tetragonal CaNi4Si6 (I-42m) by DFT-r2SCAN => real part of the dielectric function at 633 nm 9.7, ε_2 at 633 nm 14
orthorhombic Nd2Cu2Cd (Cmmm) by DFT-r2SCAN => real part of the dielectric function at 633 nm -7.0, ε_2 at 633 nm 13